crystal; space group; case; theory; mean density of states in a window of roughly ±0.4 eV centred on E_F [states/eV per atom]
Ge7 Sn1; R3m; Bi replacing Sn, 1 in 4; GFN1-xTB (tight binding); 0.136